Calculated properties

r2SCAN meta-GGA gives Au₄MoO₄ (I4/mmm) a magnetic moment of 0.0 μB/atom.
r²SCAN+U gives Ni3ZrO5 (P4/mmm) (remark: the magnetic order is undecided) a magnetic moment of 0.0 μB/atom.
r2SCAN meta-GGA predicts that Al(N₃)₃ (R-3) has a magnetic moment of 0.0 μB/atom.
r2SCAN meta-GGA gives CrAgIn₈ (P4/nmm) a magnetic moment of 0.0 μB/atom.
r²SCAN+rVV10 predicts that GeMoSe5 (P1) has a magnetic moment of 0.0 μB/atom.
r2SCAN meta-GGA predicts that SrLa2NiTe5 (P1) (remark: the magnetic order is undecided) has a magnetic moment of 0.1 μB/atom.
r2SCAN meta-GGA predicts that CaMg₅Ni₂O₈ (I4/mmm) has a magnetic moment of 0.0 μB/atom.
r2SCAN meta-GGA predicts that TlAuHfO₅ (P42₁2) has a magnetic moment of 0.0 μB/atom.